Hf4NbC5 (C2/m), Sc substituting for Hf (site 1 of 2), 1 in 12; r2SCAN+SOC; density of states within about 0.4 eV of the Fermi energy 0.199 states/eV per atom